Simulation summary

Formula, Space group, Case, Functional, Remark, Result
amorphous gallium zinc oxide with an atomic Ga:Zn ratio of 2:1, -, "random O atom, defects: none", r2SCAN with half a core hole, such values missed their lab check; a learned potential made the glass, "O K-edge onset (σ = 0.25 Mb, 1 eV broadening, calibrated to expt. ZnO peak, avg. of 64 sites) 532.76 eV; lowest O K-edge XAS onset energy among 64 sites (at a cross section of 0.25 Mb, broadened by 1 eV, aligned to the experimental ZnO peak) 531.74 eV; upper end of the range of oxygen K-edge onsets across 64 sites (defined at 0.25 Mb, 1 eV spectral broadening, energy axis calibrated with the measured ZnO peak) 533.59 eV; 1σ(E_onset) for O K-edge absorption over 64 sites 0.43 eV; photon energy at which the O K-edge cross-section first reaches 0.25 Mb, averaged over the 30 sites bonded to 2 Ga and 1 Zn (1 eV broadening, calibrated to the measured ZnO peak) 532.75 eV; photon energy at which the O K-edge cross-section first reaches 0.25 Mb, averaged over the 4 sites bonded to 2 Ga and 2 Zn (1 eV broadening, calibrated to the measured ZnO peak) 532.86 eV"
hafnium silicate, #141, "aluminum-silicon pair (Al_{Si}–Si_{Hf}), charge -2, C1 symmetry, local vibrational mode: the 2nd highest of 2, mainly a stretch of O-Al, in a phonon gap", PBEsol at r2SCAN's lattice, "its lab check passed, but had no case like this", harmonic frequency 802 cm^-1
a Si dangling bond (backed by two Si and one O) near the interface of Al2O3 on Si(001), -, "0.6 Å into the Si from interface 2, the lower (001) face of Si against Al2O3, total charge 0, reaction: Si• + HCl → Si-Cl + H", HISS, one path at one site in one model; an end point may not be fully relaxed; not checked against measurements, ΔE_rxn (separated reactants → separated products) 0.31 eV
alpha-germanium, -, "gallium-nitrogen pair (Ga_{Ge}–N_{Ge}), at the measured lattice, charge -1, spin 1/2, about C3v symmetry, nucleus: Ge with 4 Ge at 2.45 to 2.47 Å, 6.36 Å from the atom with the most spin, mean of 6 alike", DFT-HSE06, the cell is far too small for this state; sensitive to the k-mesh, Voronoi spin population of the atom 0.012 electrons; s contribution to the site's PAW-sphere spin magnetisation 0.004 electrons; site-projected net spin of p character (PAW sphere) 0.003 electrons